{"formula": "free pair of neutral zinc and zirconium atoms", "case": "lowest state identified, atoms colliding head-on, vs. initial relative kinetic energy", "xc": "scalar-relativistic PBE0", "remark": "not checked against measurements", "closest-approach distance at 1 eV [Å]": 2.114, "closest-approach distance at 3 eV [Å]": 1.920, "closest-approach distance at 10 eV [Å]": 1.633, "closest-approach distance at 30 eV [Å]": 1.349, "closest-approach distance at 100 eV [Å]": 1.058, "closest-approach distance at 300 eV [Å]": 0.819}
{"formula": "an isolated pair of neutral Ge and La atoms", "case": "lowest electronic state found, head-on collision, by centre-of-mass energy", "xc": "scalar-relativistic PBE0", "remark": "not checked against measurements", "closest-approach distance at 1 eV [Å]": 1.970, "closest-approach distance at 3 eV [Å]": 1.882, "closest-approach distance at 10 eV [Å]": 1.701, "closest-approach distance at 30 eV [Å]": 1.469, "closest-approach distance at 100 eV [Å]": 1.173, "closest-approach distance at 300 eV [Å]": 0.908}
{"formula": "free pair of neutral antimony and lutetium atoms", "case": "lowest state identified, atoms colliding head-on, vs. initial relative kinetic energy", "xc": "scalar-relativistic ωB97M-V", "remark": "not checked against measurements", "closest-approach distance at 1 eV [Å]": 2.103, "closest-approach distance at 3 eV [Å]": 2.000, "closest-approach distance at 10 eV [Å]": 1.794, "closest-approach distance at 30 eV [Å]": 1.540, "closest-approach distance at 100 eV [Å]": 1.246, "closest-approach distance at 300 eV [Å]": 0.981}
{"formula": "free pair of neutral magnesium and rhodium atoms", "case": "lowest state identified, atoms colliding head-on, vs. initial relative kinetic energy", "xc": "scalar-relativistic PBE0", "remark": "not checked against measurements", "closest-approach distance at 1000 eV [Å]": 0.507, "closest-approach distance at 3000 eV [Å]": 0.3374}
{"formula": "free pair of neutral boron and lanthanum atoms", "case": "lowest state identified, atoms colliding head-on, vs. initial relative kinetic energy", "xc": "scalar-relativistic LDA", "remark": "not checked against measurements", "closest-approach distance at 1 eV [Å]": 1.525, "closest-approach distance at 3 eV [Å]": 1.452, "closest-approach distance at 10 eV [Å]": 1.297, "closest-approach distance at 30 eV [Å]": 1.107, "closest-approach distance at 100 eV [Å]": 0.856, "closest-approach distance at 300 eV [Å]": 0.624}
{"formula": "free pair of neutral yttrium and rhodium atoms", "case": "lowest state identified, atoms colliding head-on, vs. initial relative kinetic energy", "xc": "scalar-relativistic MP2", "remark": "not checked against measurements; less sure, as one determinant describes the pair poorly", "closest-approach distance at 30 eV [Å]": 1.331, "closest-approach distance at 1000 eV [Å]": 0.671}
{"formula": "free pair of neutral rubidium and tantalum atoms", "case": "lowest state identified, atoms colliding head-on, vs. initial relative kinetic energy", "xc": "scalar-relativistic PBE0", "remark": "not checked against measurements", "closest-approach distance at 300 eV [Å]": 0.934, "closest-approach distance at 1000 eV [Å]": 0.688, "closest-approach distance at 3000 eV [Å]": 0.508}
{"formula": "pair of neutral Te atoms in vacuum", "case": "lowest state identified, atoms colliding head-on, vs. initial relative kinetic energy", "xc": "scalar-relativistic CCSD(T)", "remark": "not checked against measurements", "closest-approach distance at 1 eV [Å]": 2.068, "closest-approach distance at 3 eV [Å]": 1.987, "closest-approach distance at 10 eV [Å]": 1.817, "closest-approach distance at 30 eV [Å]": 1.584, "closest-approach distance at 100 eV [Å]": 1.279, "closest-approach distance at 300 eV [Å]": 1.014}
{"formula": "free pair of neutral iron and copper atoms", "case": "lowest state identified, atoms colliding head-on, vs. initial relative kinetic energy", "xc": "scalar-relativistic MP2", "remark": "not checked against measurements; less sure, as one determinant describes the pair poorly", "closest-approach distance at 100 eV [Å]": 0.944}
{"formula": "free pair of neutral chromium and cesium atoms", "case": "lowest state identified, atoms colliding head-on, vs. initial relative kinetic energy", "xc": "scalar-relativistic PBE0", "remark": "not checked against measurements", "closest-approach distance at 1 eV [Å]": 2.352, "closest-approach distance at 3 eV [Å]": 2.065, "closest-approach distance at 10 eV [Å]": 1.735, "closest-approach distance at 30 eV [Å]": 1.439, "closest-approach distance at 100 eV [Å]": 1.129, "closest-approach distance at 300 eV [Å]": 0.871}
{"formula": "free pair of neutral copper and rhodium atoms", "case": "lowest state identified, atoms colliding head-on, vs. initial relative kinetic energy", "xc": "scalar-relativistic ωB97M-V", "remark": "not checked against measurements", "closest-approach distance at 1 eV [Å]": 1.805, "closest-approach distance at 3 eV [Å]": 1.702, "closest-approach distance at 10 eV [Å]": 1.512, "closest-approach distance at 30 eV [Å]": 1.297, "closest-approach distance at 100 eV [Å]": 1.049, "closest-approach distance at 300 eV [Å]": 0.822}
{"formula": "free pair of neutral argon and technetium atoms", "case": "lowest state identified, atoms colliding head-on, vs. initial relative kinetic energy", "xc": "scalar-relativistic ωB97M-V", "remark": "not checked against measurements", "closest-approach distance at 1 eV [Å]": 2.300, "closest-approach distance at 3 eV [Å]": 1.951, "closest-approach distance at 10 eV [Å]": 1.625, "closest-approach distance at 30 eV [Å]": 1.340, "closest-approach distance at 100 eV [Å]": 1.040, "closest-approach distance at 300 eV [Å]": 0.805}
{"formula": "free pair of neutral bromine and palladium atoms", "case": "lowest state identified, atoms colliding head-on, vs. initial relative kinetic energy", "xc": "scalar-relativistic MP2", "remark": "not checked against measurements", "closest-approach distance at 1 eV [Å]": 1.828, "closest-approach distance at 3 eV [Å]": 1.738, "closest-approach distance at 10 eV [Å]": 1.571, "closest-approach distance at 30 eV [Å]": 1.368, "closest-approach distance at 100 eV [Å]": 1.120, "closest-approach distance at 300 eV [Å]": 0.895}
{"formula": "an isolated pair of neutral Fe and Rh atoms", "case": "lowest electronic state found, head-on collision, by centre-of-mass energy", "xc": "scalar-relativistic Hartree-Fock", "remark": "not checked against measurements", "closest-approach distance at 3 eV [Å]": 1.902, "closest-approach distance at 10 eV [Å]": 1.595, "closest-approach distance at 30 eV [Å]": 1.307, "closest-approach distance at 100 eV [Å]": 1.026, "closest-approach distance at 300 eV [Å]": 0.806, "closest-approach distance at 1000 eV [Å]": 0.602}
{"formula": "free pair of neutral helium and chromium atoms", "case": "lowest state identified, atoms colliding head-on, vs. initial relative kinetic energy", "xc": "scalar-relativistic r2SCAN", "remark": "not checked against measurements", "closest-approach distance at 1 eV [Å]": 1.640, "closest-approach distance at 3 eV [Å]": 1.345, "closest-approach distance at 10 eV [Å]": 1.057, "closest-approach distance at 30 eV [Å]": 0.805, "closest-approach distance at 100 eV [Å]": 0.545, "closest-approach distance at 300 eV [Å]": 0.3664}
{"formula": "free pair of neutral selenium and lutetium atoms", "case": "lowest state identified, atoms colliding head-on, vs. initial relative kinetic energy", "xc": "scalar-relativistic r2SCAN", "remark": "not checked against measurements", "closest-approach distance at 1 eV [Å]": 1.824, "closest-approach distance at 3 eV [Å]": 1.764, "closest-approach distance at 10 eV [Å]": 1.624, "closest-approach distance at 30 eV [Å]": 1.416, "closest-approach distance at 100 eV [Å]": 1.141, "closest-approach distance at 300 eV [Å]": 0.901}